DFT results

ordered SrI0.25Br1.75 (No. 8), using the Ca4IBr7 cell parameters / AM05 / CBM effective mass: 0.72 m_e
NaMnAs (No. 129), (110)-plane biaxial strain: +2.4%, cell clamped out of plane / DFT-LDA (remark: doubtful: the gap is so narrow that the bands may be inverted) / CBM effective mass: 1.39 m_e
ordered Mg0.2Zn0.8O (No. 8) / DFT-LDA / CBM effective mass: 0.19 m_e
Pb2BiNbO6 (No. 38), (010)-plane biaxial strain: -3%, cell clamped out of plane / r2SCAN meta-GGA / CBM effective mass: 0.56 m_e
HgTe (No. 154) / PBE+D3(BJ) (remark: doubtful) / CBM effective mass: 0.29 m_e; vs observed: HgTe (cubic, F-43m): electron mass 0.03 m_e
InGaAl2N4 (No. 8), (001)-plane biaxial strain: +2%, cell clamped out of plane / DFT (PBE) / CBM effective mass: 0.16 m_e
InI, atomically thin sheet, under an in-plane biaxial strain of +1.6% / DFT (PBE) / CBM effective mass: 0.22 m_e
ordered Sn0.5Si0.5C (No. 156), (0001)-plane biaxial strain: +2.4%, cell clamped out of plane / RPBE / CBM effective mass: 0.39 m_e
InGa2AlO6 (No. 8) / DFT (PBE) / CBM effective mass: 0.25 m_e
NaH (Fm-3m), -1.2% uniaxial strain along [001] / DFT (PBEsol) / CBM effective mass: 0.46 m_e
ordered W0.5Mo0.5Te2 (No. 187) / r²SCAN+rVV10 / CBM effective mass: 0.48 m_e
SrPbTiSnO6 (No. 99), using the BaSrTiSnO6 cell parameters / DFT (PBE) (remark: doubtful) / CBM effective mass: 0.75 m_e